Simulation summary

Task: estimate the r2SCAN+rVV10 result for BaN₆ (P2₁/m, #11).
Answer: ρ 3.31 g/cm3, decomposition energy (negative if stable) 59 meV atom⁻¹ and cohesive energy (E_coh) 4.72 eV/atom
Experiment gives BaN6 (P21/m) a density of 3.22 g/cm³.